OH⁻ attack on a WO2(OH)-OWO2OH cluster representing WO3 with W–O bond rupture in aqueous medium, reactants plus 3 explicit H2O, etchant conc. 1 M, hydrolysis route by ωB97M-V/SMD//B3LYP-D4 (remark: this method missed its lab check; includes the metal's uptake of water; the metal may hold too few waters; forms with a further bridge, which can be much lower, were left out) => Gibbs energy of the reactant complex relative to the separated reactants (25 °C) -118.5 kJ/mol, Gibbs energy of the transition state relative to the separated reactants (W-O breaks, 25 °C) -67.8 kJ/mol, Gibbs energy of the product complex relative to the separated reactants (25 °C) -75.4 kJ/mol
OH-terminated α-cristobalite SiO2(101) bearing 4.9 single Si–OH groups per square nanometer, C atom (in C6H15O3Si; bonded to 2 H, O and C; one of 3 alike) of the adsorbed product of the step O-H* + Si(OEt)4 → O-Si(OEt)3* + EtOH, θ = 0.61 nm⁻² by PBEsol ΔSCF on r2SCAN+rVV10 geometries (remark: its lab check passed, but had no case like this; the product may have lower forms) => core-level C 1s binding energy (from the vacuum level of the adsorbate-free surface, calibrated to one measured line) 292.14 eV
clean TiN(100) surface after uptake of 2.8 O atoms/nm², reaction O(g) → O(surface), surface unit cell of 0.71 nm² by r2SCAN+rVV10 (remark: not checked against measurements; a rebuilt layer, which a real surface needn't reach) => mean reaction energy (from zero up to this coverage) -5.96 eV
amorphous Al2O3 on amorphous InGaZnO4, Al atom (bonded to 4 O at 1.78 to 1.83 Å; 2.2 Å from the defect's centre; 1.2 Å into the amorphous Al2O3 from the interface) at an O vacancy (charge +2; 0.4 Å into the amorphous Al2O3 from the interface) in a stack by HSE06 ΔSCF (remark: atoms' shifts narrowly missed their lab check; one small model of the interface; includes a wider rearrangement of the stack; atoms move off their sites; the frozen core made Al's shifts 12% off in test molecules) => core-level Al 2p binding-energy shift (relative to the mean line inside the amorphous Al2O3 without the defect) 0.77 eV
H-terminated Si(100)-(2×1), one H per surface dimer atom, MoCl5 adsorbed, 1.18 nm² surface unit cell by transition-state theory on optB88-vdW//r2SCAN+rVV10 (remark: not checked against measurements) => Arrhenius activation energy of molecular desorption (250 °C) 0.79 eV, log10 of the rate constant of molecular desorption in s⁻¹ (150 °C) 7.1, log10 of the rate constant of molecular desorption in s⁻¹ (250 °C) 8.9, log10 of the rate constant of molecular desorption in s⁻¹ (350 °C) 10.1, log10 of the rate constant of molecular desorption in s⁻¹ (450 °C) 11.0
Ga atom loss on electron ionization of gas-phase Ga(OSiH3) (giving rearranged SiH3O⁺ + 2e⁻) by CCSD(T)//ωB97X-D3(BJ) (remark: not checked against measurements) => thermochemical threshold energy at 0 K 11.26 eV
fluorine incorporated in place of oxygen in an amorphous In-Ga-O network (In-to-Ga ratio of 3 to 1), site average, E_F at the conduction-band edge, referenced to ½F2 and ½O2 by DFT (r2SCAN) (remark: a learned potential made the glass; not checked against measurements; some sites trap no further electrons) => formation energy (charge +1) -1.27 eV
As DB (neighbors: 2 Ga, 1 Al) near the Al2O3/GaAs(001) interface (As-terminated GaAs), 1.0 Å into the GaAs from interface 2, the lower As-terminated (001) face of GaAs against Al2O3, Fermi level at the VBM of GaAs, against H2 molecules by DFT (r2SCAN) (remark: one site in one model; not checked against measurements) => formation energy from the H-passivated site (charge +1) -0.73 eV, formation energy from the H-passivated site (charge -1) 0.85 eV
gaseous ZrMeF3, name: trifluoro(methyl)zirconium by B2GP-PLYP-D3(BJ)//ωB97X-D3(BJ) (remark: not checked against measurements) => vertical ionization energy 10.66 eV, adiabatic ionization energy 9.70 eV, adiabatic electron affinity 0.33 eV, anion vertical detachment energy 1.37 eV
amorphous mixed oxide of indium, gallium and zinc in the atomic proportions 1:2:1, Ga atom (bonded to 5 O; 3.80 Å from the defect) at an O vacancy holding one H (charge +1; as H on metal; the missing O was bonded to 1 In, 1 Ga and 1 Zn; nearest metals Ga at 1.8 Å, In at 2.1 Å, Zn at 2.5 Å, Ga at 2.8 Å and Zn at 3.4 Å) by DFT (r2SCAN) (remark: such values missed their lab check; a learned potential made the glass) => quadrupole coupling C_Q of ⁷¹Ga -29.9 MHz, field-gradient asymmetry η 0.49
layered hexagonal (held flat) GaN with B on 4.17% of the cation sites, clamped to the wurtzite phase's (0001) plane at -1% biaxial strain, one quasi-random Ga46B2N48 cell by HSE06 on r2SCAN+rVV10 geometries (remark: not checked against measurements) => energy relative to the wurtzite film 574.2 meV per formula unit
InGaZnO4 in the amorphous state, O atom (neighbours Ga at 1.76 Å (which has 4 O), In at 1.99 Å (4 O); 3.55 Å from the defect) at an O vacancy holding one H (charge -1; as H on metal; the missing O was bonded to 2 In and 1 Zn; nearest metals In at 1.9 Å, Zn at 2.2 Å, In at 2.2 Å, Ga at 3.3 Å and Ga at 3.6 Å) by HSE06 on r2SCAN geometries (remark: such values missed their lab check; a learned potential made the glass; it may ionize in a larger cell; metals trap two of the electrons, and in HSE06 such forms are almost never as stable as charge +1; includes a lasting rearrangement of the glass) => quadrupole coupling C_Q of ¹⁷O 5.70 MHz, field-gradient asymmetry η 0.73
O at the (221)[1-10] Σ9 STGB of bcc Mo, interstitial impurity, 3.36 impurity atoms per nm² by DFT (r2SCAN) => shortest O-Mo distance 2.03 Å, Bader charge of the O solute -1.23 e, expansion normal to the boundary, relative to the clean one 0.17 Å
bixbyite In2O3 [Ia-3], vacancy of In next to interstitial H, charge -2, on the In site with 6 O at 2.13 to 2.23 Å, atom: In with 6 O at 2.08 to 2.26 Å, 3.3 Å from the defect by HSE06 ΔSCF on r2SCAN geometries (remark: such values missed their lab check, which had only other elements) => core-level In 3d binding-energy shift (relative to the same site in the perfect crystal) -1.02 eV, core-level In 3d binding-energy shift (relative to the mean over In's sites in the perfect crystal) -1.07 eV
SiC [P63mc], interstitial H at the Si core of the basal 30° Shockley partial, 4H polytype, Burgers vector 1/3⟨1-100⟩, line along ⟨11-20⟩, glide plane (0001), core structure: glide set, with its core atoms paired along the line, one defect per 12.3 Å of line by DFT (r2SCAN) => distance from H to its nearest atom (in the bulk, charge +1) 1.11 Å, Löwdin charge of H (in the bulk, charge +1) 0.27 e
Re3P4 [C2/m], r2SCAN structure, axes b < c < a by DFT-PBEsol => mean Fermi velocity 4.43 ×10⁵ m/s
alpha-alumina [R-3c], Ir_Al, net spin moment: 1 μB for charge -3, 0 μB for charge -4 by DD-r2SCAN (remark: one charge is never the lowest (negative U); an unsure charge correction; such values missed their lab check) => relaxation energy (charge -3, from the geometry of charge -4) 2.08 eV, relaxation energy (charge -4, from the geometry of charge -3) 1.92 eV
Si-site As at the symmetric tilt grain boundary with (103) boundary plane and [010] tilt axis in C11b WSi2, area per solute atom of 1.00 nm² by DFT-PBEsol (remark: not checked against measurements) => Rice-Wang change in the work of separation per solute atom (negative if embrittling) (solute at its most stable site on either fracture surface) -0.93 eV
gas-phase reaction WF6 + HOSiH2OSiH2OH → W(OSiH2OSiH2OH)F5 + HF, second reactant: a molecular model of a pair of neighbouring silanols; surface modeled: silica by ωB97X-D3(BJ) => W-F distance (reacting bond in the first reactant) 1.84 Å, W-F Mayer bond order (reacting bond in the first reactant) 1.09, Hirshfeld charge on the W in the first reactant 0.99 e, H-O distance (reacting bond in the second reactant) 0.97 Å, H-O Mayer bond order (reacting bond in the second reactant) 0.93
H2O impurity (one molecule, intact or as two OH) in amorphous 1:3:6 In-Ga-Zn oxide, charge 0, as two hydroxyls, with O bonded to Zn at 1.96 Å, Zn at 2.01 Å, Zn at 2.08 Å, and O bonded to Zn at 1.96 Å, Zn at 1.97 Å by DFT (r2SCAN) (remark: a learned potential made the glass) => highest harmonic wavenumber of the defect's atoms, with the host held 3731 cm-1, mean Bader charge of that O -1.28 e
the gas-phase dissociation ScOCl → ScCl + O by B2GP-PLYP-D3(BJ)//ωB97X-D3(BJ) (remark: not checked against measurements; a ground state's spin is unsure) => bond dissociation energy at 0 K 7.17 eV
a Si dangling bond (backed by two Si and one O) near the interface of HfO2/SiO2 on Si(001) (model 2), 0.6 Å into the Si from interface 1, the upper (001) face of Si against SiO2 by HISS (remark: one site in one model; shallow levels aren't counted) => stable charge with the Fermi level at the VBM of Si 1 e, stable charge with the Fermi level at the CBM of Si 0.00 e
O2_i molecule in a-In-Ga-Zn-O at an In:Ga:Zn atomic ratio of 1:1:4, void-adjacent site where it sits as triplet O2 in charge state 0, neither O bonded to a metal by HISS (remark: a learned potential made the glass; not checked against measurements, and a related check on crystals missed; one site in one model) => effective correlation energy U 0.65 eV
Si-site S at the symmetric tilt grain boundary with (112) boundary plane and [1-10] tilt axis in C11b MoSi2, replacing Si at the most compressed boundary site, coverage of one solute atom per 0.82 nm² by DFT (r2SCAN) (remark: not checked against measurements) => segregation energy from a substitutional site in bulk MoSi2 (negative if bound) -0.14 eV